First-principles data

Calculations on Zr2Te3 in No. 148 (under uniaxial strain of +1.5% in the [0001] direction, other dimensions fixed) with MACE-MPA-0 (machine-learned potential) yield a strain-induced change in total energy of 1.634 meV atom⁻¹ and a σ_uniaxial (tensile > 0) of 1.190 GPa.

With GFN1-xTB (tight binding), we obtain for Ga3Al3As5Sb in Cm (+2% biaxial strain in the (001) plane) a strain-induced change in total energy of 6.544 meV atom⁻¹ and an average in-plane stress (tensile positive) of 2.168 GPa.

Calculations on W3HfS8 in P-6m2 (-3% biaxial strain in the (0001) plane) with GFN1-xTB (tight binding) yield a strain-induced change in total energy of 22.66 meV atom⁻¹ and an average in-plane stress (tensile positive) of -7.032 GPa.

Calculations on KMo2AgC2 in No. 187 (under uniaxial strain of +1.5% in the [0001] direction, other dimensions fixed) with SevenNet-l3i5 (machine-learned potential) yield a strain-induced change in total energy of 1.813 meV atom⁻¹ and a σ_uniaxial (tensile > 0) of 2.375 GPa.

Calculations on hcp zinc in No. 194 (+2.25% isotropic strain within the (11-20) plane) with DFT (LDA) (remark: doubtful) yield a strain-induced change in total energy of 8.402 meV atom⁻¹.

Calculations on AgAu2 in No. 71 (biaxially strained by -4.5% in the (001) plane, cell otherwise fixed) with EAM (force field) yield a strain-induced change in total energy of 84.70 meV atom⁻¹ and an average in-plane stress (tensile positive) of -20.21 GPa.

With rev-vdW-DF2, we obtain for Hf2SSe3 in P3m1 (+1% biaxial strain in the (0001) plane) a strain-induced change in total energy of 2.252 meV atom⁻¹ and an average in-plane stress (tensile positive) of 1.446 GPa.

Calculations on paraelectric lithium niobate (+3% isotropic strain within the (0001) plane) with WC yield a strain-induced change in total energy of 15.03 meV atom⁻¹ and an average in-plane stress (tensile positive) of 7.026 GPa.